Simulation summary

1. TaRh6Pt5 in Cmmm, neutral Pt vacancy (site 2 of 3), 36-atom cell: r2SCAN average DOS within approximately ±0.4 eV of the Fermi level 1.096 states/eV per atom
2. triclinic Li4Ga4S4TeSe3 in P1: r2SCAN+SOC (remark: doubtful: it includes the strain energy of another functional's geometry) formation energy from the elements -1.08 eV/atom
3. tetragonal GdOs2Si2 in I4/mmm: r2SCAN net spin moment 1.44 μ_B/atom
4. tetragonal Mg9InSn2 in P4/mmm, neutral indium-on-tin antisite defect, simulation box of 24 atoms: HSE06 (remark: doubtful) average DOS within approximately ±0.4 eV of the Fermi level 0.315 states/eV per atom
5. monoclinic K2BaCd2Te4 in C2/m, (010) surface, 9.2 Å thick layer: PBEsol+D3(BJ) (remark: doubtful: it includes the strain energy of another functional's geometry) surface energy σ 0.66 J m-2
6. monoclinic Zr5Ta3C4 in Cm: r2SCAN formation energy from the elements -0.68 eV/atom
7. hexagonal CoSn in P6_3/mmc, (10-10) surface, 6.7 Å thick layer: HSE06 work function 4.12 eV
8. rhombohedral ScIn2AlN4 in R3m, (11-20) surface, 7.9 Å thick layer: vdW-DF3-opt2 (remark: doubtful: it includes the strain energy of another functional's geometry) surface energy σ 2.09 J m-2
9. trigonal BaCaIrZn6 in P3m1: HSE06 V/N 20.6 A^3/atom
10. triclinic Rb6Ag3Cr3Se2Cl16 in P1, close dopant pair: r2SCAN (remark: doubtful) total magnetic moment per cell 9 μ_B, binding energy E_b of the defect pair (negative for attraction) -1.364 eV
11. Ta2VO6 in P42/mnm, (100) surface, 4.8 Å film: PBEsol (remark: not the ground state) highest spin moment of any atom 1.957 μ_B
12. trigonal InAlPSb in P3m1, (11-20) surface, 6.3 Å thick layer: r2SCAN CBM depth below vacuum 4.37 eV